Calculated properties

the reactant complex of the gas-phase protolysis Mo((CH3)3CN)2Cl2 + HCOOH → Mo((CH3)3CN)2(HCOO)Cl + HCl (singlet) was studied in ωB97X-D3(BJ), where its r_Mo–Cl (bond cleaved in the reaction) equals 2.40 Å, its Mo-Cl Mayer bond order (bond broken by the reaction) equals 0.80, its r_H–O (bond cleaved in the reaction) equals 1.00 Å, its H-O Mayer bond order (bond broken by the reaction) equals 0.86, its separation of the molybdenum and oxygen atoms between which the reaction forms a bond equals 2.34 Å and its Mayer bond order of the Mo–O bond formed in the reaction equals 0.27.
the gas-phase protolysis MoCl3F + HF → MoCl2F2 + HCl was studied in ωB97X-D3(BJ), where its bond length r(Mo–Cl) (reactant 1, reacting bond) equals 2.23 Å, its Mayer bond order (MBO) of the reactive Mo–Cl bond in the first reactant equals 1.12, its Hirshfeld charge q_Mo in reactant 1 equals 0.71 e, its length of the reacting H–F bond in the second reactant equals 0.93 Å and its Mayer bond order of the reacting H-F bond in the second reactant equals 0.97.
the transition state of the gas-phase protolysis MoO2(CH3O)Cl + CH3OH → MoO2(CH3O)2 + HCl (singlet path) was studied in ωB97X-D3(BJ), where its breaking Mo–Cl bond length equals 2.89 Å, its Mayer bond order for the Mo-Cl bond being cleaved equals 0.36, its breaking H–O bond length equals 1.27 Å, its Mayer bond order for the H-O bond being cleaved equals 0.34, its length of the developing molybdenum–oxygen bond equals 1.98 Å and its MBO of the forming Mo–O bond equals 0.59.
the MoO2Cl2 + In(CH3)3 → MoO2(CH3)Cl + In(CH3)2Cl ligand-exchange transition state in the gas phase (on the singlet surface) was studied in ωB97X-D3(BJ), where its breaking Mo–Cl bond length equals 2.26 Å, its Mayer bond order for the Mo-Cl bond being cleaved equals 1.03, its breaking In–C bond length equals 2.22 Å, its Mayer bond order for the In-C bond being cleaved equals 0.76, its length of the developing molybdenum–carbon bond equals 2.98 Å and its MBO of the forming Mo–C bond equals 0.29.
Within ωB97X-D3(BJ), the reactant complex of the gas-phase protolysis MoClF3 + HF → MoF4 + HCl (triplet) is found to have a r_Mo–Cl (bond cleaved in the reaction) of 2.27 Å, a Mo-Cl Mayer bond order (bond broken by the reaction) of 0.98, a r_H–F (bond cleaved in the reaction) of 0.94 Å, a H-F Mayer bond order (bond broken by the reaction) of 0.90, a separation of the molybdenum and fluorine atoms between which the reaction forms a bond of 2.37 Å and a Mayer bond order of the Mo–F bond formed in the reaction of 0.21.
Within ωB97X-D3(BJ), the gas-phase reaction MoOCl4 + SiH3OSiOSiH3 → MoO(SiCl(OSiH3)2)Cl3 (second reactant: a molecular model of a twofold Si, which is a silylene; surface modeled: silica) is found to have a Mo–Cl distance in the product (broken bond) of 3.57 Å, a Mayer bond index for the cleaved Mo-Cl bond in the product of 0.06, a product Mo-Si bond length (bond formed by the reaction) of 2.57 Å, a Mayer bond order (MBO) of the newly formed Mo–Si bond in the product of 0.81, a product Si-Cl bond length (bond formed by the reaction) of 2.05 Å and a Mayer bond order (MBO) of the newly formed Si–Cl bond in the product of 1.16.
the transition state of the gas-phase protolysis MoCl5 + PH3 → Mo(PH2)Cl4 + HCl (doublet path) was studied in ωB97X-D3(BJ), where its breaking Mo–Cl bond length equals 2.63 Å, its Mayer bond order for the Mo-Cl bond being cleaved equals 0.55, its breaking H–P bond length equals 1.72 Å, its Mayer bond order for the H-P bond being cleaved equals 0.41, its length of the developing molybdenum–phosphorus bond equals 2.51 Å and its MBO of the forming Mo–P bond equals 0.91.
Within ωB97X-D3(BJ), the gas-phase insertion MoO2Cl2 + SiHCl → MoO2(SiHCl2)Cl is found to have a bond length r(Mo–Cl) (reactant 1, reacting bond) of 2.24 Å, a Mayer bond order (MBO) of the reactive Mo–Cl bond in the first reactant of 1.00 and a Hirshfeld charge q_Mo in reactant 1 of 0.89 e.